| compound | case | method | remark | E_vac − E_VBM [eV] |
|---|---|---|---|---|
| HgZnI4 | two-dimensional crystal | GGA-PBE | doubtful: it relaxed to a cell whose proportions differ from the given one's by over 8% | 6.3 |
| PtS2 | two-dimensional crystal | GGA-PBEsol | - | 6.4 |